Calculated properties

| compound | system | method | remark | estimated kinetic energy remaining in the outward motion of H once free of the surface, given a recoil of 5.469 eV [eV] | estimated kinetic energy remaining in the outward motion of H once free of the surface, given a recoil of 7.503 eV [eV] |
|---|---|---|---|---|---|
| F/H-terminated GaN(10$\bar{1}$0) surface, with one F atop every topmost Ga and one H atop every topmost N | recoil ejection of H from the surface, H knocked outward at 0° to the surface normal, starting 0.65 Å below the highest atom, 1 H-N bond to the substrate, 0.99 nm² supercell at 0 K | r²SCAN molecular dynamics | not checked against measurements | 0.13 | 2.25 |